With r2SCAN+rVV10 shifted to the HSE06 gap, we obtain for C15H11N5O in P-1, no. 2 a refractive index at 589 nm (at 52° from c) of 1.67, a refractive index at 589 nm (at 32° from a) of 2.03 and a refractive index at 589 nm (at 40° from b) of 2.22.
Calculations on Sc4SbSe2 in Cmcm with DFT (r2SCAN) yield a resistivity times mean free path along worst axis of 42.5 ×10⁻¹⁶ Ω m².